Task: estimate the PBEsol on HSE06 geometries result for As at an interstitial site in diamond cubic silicon (space group Fd-3m) (charge 0, spin 1/2, about Cs symmetry, nucleus: Si with 4 Si at 2.36 to 2.39 Å, 3.04 Å from the atom with the most spin, mean of 2 alike).
Answer: atomic spin population (Voronoi partitioning) 0.021 electrons